Computed values

We ran PBE0-D3(BJ)//ωB97X-D3(BJ) on gaseous HfBr2 (name: hafnium dibromide) and found that its relative electronic energy of the triplet (singlet = 0) is 0.26 eV.

We ran ωB97M-V//ωB97X-D3(BJ) on gaseous HfHCl (name: chlorohydridohafnium) (remark: spin-contaminated) and found that its relative electronic energy of the triplet (singlet = 0) is 0.41 eV.

When gaseous Hf(MeCp)Me (name: methyl(methylcyclopentadienyl)hafnium) is calculated with PBE0-D3(BJ)//ωB97X-D3(BJ), the relative electronic energy of the triplet (singlet = 0) is 0.05 eV.

We ran B2GP-PLYP-D3(BJ)//ωB97X-D3(BJ) on gaseous RuBr(CO)2⁺ (singlet, cation of: bromodicarbonylruthenium) and found that its relative electronic energy of the triplet (singlet = 0) is 0.49 eV.

When gaseous Rh(CO)2⁺ (singlet, cation of: dicarbonylrhodium) is calculated with PBE0-D3(BJ)//ωB97X-D3(BJ) (remark: a ground state's spin is unsure), the relative electronic energy of the triplet (singlet = 0) is 0.05 eV.

When gaseous Ni(allyl)⁺ (singlet, cation of: (allyl)nickel) is calculated with B2GP-PLYP-D3(BJ)//ωB97X-D3(BJ), the relative electronic energy of the triplet (singlet = 0) is 0.90 eV.

When gaseous CrF5⁺ (singlet, in loosely held pieces, cation of: chromium pentafluoride) is calculated with PBE0-D3(BJ)//ωB97X-D3(BJ) (remark: a ground state's spin is unsure), the relative electronic energy of the triplet (singlet = 0) is 0.00 eV.

We ran B2GP-PLYP-D3(BJ)//ωB97X-D3(BJ) on gaseous IrO2(OH)2⁻ (singlet, anion of: dihydroxodioxoiridium) and found that its relative electronic energy of the triplet (singlet = 0) is 0.68 eV.

We ran B2GP-PLYP-D3(BJ)//ωB97X-D3(BJ) on gaseous WF3⁺ (singlet, cation of: tungsten trifluoride) (remark: a ground state's spin is unsure) and found that its relative electronic energy of the triplet (singlet = 0) is -0.05 eV.

We ran PBE0-D3(BJ)//ωB97X-D3(BJ) on gaseous Ir(Me-amd) (name: (N,N'-dimethylacetamidinato)iridium) and found that its relative electronic energy of the triplet (singlet = 0) is 0.31 eV.